| formula | space group | system | theory | bulk modulus [GPa] |
|---|---|---|---|---|
| CrVH4 | P4/mmm, No. 123 | no spin | r2SCAN | 197 |